Calculated properties

With PBEsol, we obtain for AlCoPtTi (No. 216) (uniaxial strain ε = +1.2% along [001]) a N(E) within ~0.2 eV of EF of 0.788 states/eV per atom, a Fermi-surface average of vF of 2.249 10⁵ m/s, a near-EF spin polarization of -8.63 %, a maximum local spin moment of 1.205 μ_B, a magneto-crystalline anisotropy energy per atom (positive values indicate an easy axis) of -0.062 meV atom⁻¹ and a magnetocrystalline anisotropy energy density (positive for an easy axis) of -0.729 MJ/m³.

With r2SCAN, we obtain for Al5ScTi4 (No. 123) a N(E) within ~0.2 eV of EF of 0.770 states/eV per atom, a near-EF spin polarization of 9.31 % and a maximum local spin moment of 0.235 μ_B.

Calculations on Cu2MnPt (No. 123) (2.5 GPa) with PBEsol yield a N(E) within ~0.2 eV of EF of 0.346 states/eV per atom, a Fermi-surface average of vF of 5.020 10⁵ m/s, a near-EF spin polarization of -23.94 %, a maximum local spin moment of 3.781 μ_B, a magneto-crystalline anisotropy energy per atom (positive values indicate an easy axis) of -0.315 meV atom⁻¹ and a magnetocrystalline anisotropy energy density (positive for an easy axis) of -3.953 MJ/m³.

With HSEsol+SOC, we obtain for CoPd2PtSi5 (No. 156) (uniaxial strain ε = +1.5% along [0001]) a N(E) within ~0.2 eV of EF of 0.268 states/eV per atom, an energy difference ΔE with respect to the unstrained lattice of 1.579 meV atom⁻¹ and a stress along the uniaxial loading direction (positive for tension) of 1.748 GPa.

Calculations on B19 PtV (No. 51) with LDA yield a N(E) within ~0.2 eV of EF of 0.939 states/eV per atom and a Fermi-surface average of vF of 3.275 10⁵ m/s.

With rev-vdW-DF2, we obtain for F5O2Pd (No. 1) (uniaxial strain ε = +2.4% along [001]) a N(E) within ~0.2 eV of EF of 0.752 states/eV per atom, an energy difference ΔE with respect to the unstrained lattice of 0.530 meV atom⁻¹ and a stress along the uniaxial loading direction (positive for tension) of 0.510 GPa.

Calculations on NaNdO2 (R-3m) (at 6 GPa) with optPBE-vdW (remark: doubtful: the run may have ended in a false, metastable or unconverged electronic or spin state) yield a N(E) within ~0.2 eV of EF of 0.899 states/eV per atom, a Fermi-surface average of vF of 1.038 10⁵ m/s and a near-EF spin polarization of 100 %.

Calculations on Au6InSn2 (No. 12) with BLYP yield a N(E) within ~0.2 eV of EF of 0.333 states/eV per atom.

With TASK, we obtain for I3OSb (No. 12) a N(E) within ~0.2 eV of EF of 0.329 states/eV per atom.

Calculations on CoNi2 (No. 12) with LDA yield a N(E) within ~0.2 eV of EF of 1.095 states/eV per atom, a near-EF spin polarization of -70.34 % and a maximum local spin moment of 1.603 μ_B.

With TASK, we obtain for S2Se4Sn2Ta (No. 12) (+0.75% [010]/[100] shear strain) a N(E) within ~0.2 eV of EF of 0.161 states/eV per atom.

Calculations on Fe2InY2 (No. 65) (+0.8% equibiaxial strain in (010)) with vdW-DF-cx yield a N(E) within ~0.2 eV of EF of 0.925 states/eV per atom.

Calculations on Fe2S2Tl (No. 139) with SCAN yield a N(E) within ~0.2 eV of EF of 0.324 states/eV per atom.

Calculations on AlCo4Ni3 (No. 123) with MS0 yield a N(E) within ~0.2 eV of EF of 0.466 states/eV per atom, a near-EF spin polarization of -42.82 % and a maximum local spin moment of 1.847 μ_B.

Calculations on Cu4Ni (No. 139) with PBEsol yield a N(E) within ~0.2 eV of EF of 0.527 states/eV per atom.

Calculations on MoNTa (No. 129) (6 GPa) with rev-vdW-DF2 yield a N(E) within ~0.2 eV of EF of 0.265 states/eV per atom.

Calculations on Rh4NiPt5 (P3m1) (on the lattice of Rh4NiCu5) with r2SCAN+rVV10 yield a N(E) within ~0.2 eV of EF of 1.358 states/eV per atom, a near-EF spin polarization of -2.87 % and a maximum local spin moment of 0.954 μ_B.

Calculations on AgGa4Ni (No. 123) (uniaxial strain ε = -3% along [001]) with WC yield a N(E) within ~0.2 eV of EF of 0.339 states/eV per atom.

Calculations on C5Mo3VW (No. 38) (uniaxial strain ε = +2% along [001]) with OFR2 yield a N(E) within ~0.2 eV of EF of 0.378 states/eV per atom.

With OFR2, we obtain for Cu4IrTi (No. 216) (+2.4% equibiaxial strain in (001)) a N(E) within ~0.2 eV of EF of 0.803 states/eV per atom.

Calculations on In2Mg3Si3 (No. 71) with rSCAN yield a N(E) within ~0.2 eV of EF of 0.347 states/eV per atom.

With r2SCAN+SOC, we obtain for GaMoRh6 (No. 123) (uniaxial strain ε = +1.2% along [100]) a N(E) within ~0.2 eV of EF of 0.622 states/eV per atom.

With r2SCAN+D3(BJ), we obtain for rock salt HgO (No. 225) a N(E) within ~0.2 eV of EF of 0.351 states/eV per atom, a Fermi-surface average of vF of 3.004 10⁵ m/s and a relative energy vs. the Pnma polymorph of 104.4 meV atom⁻¹.

Calculations on In6GaBi (P4/mmm) (-1.5% biaxial strain in the (100) plane) with r2SCAN yield a N(E) within ~0.2 eV of EF of 0.463 states/eV per atom and an average of the two in-plane principal stresses (tension taken as positive) of -0.297 GPa.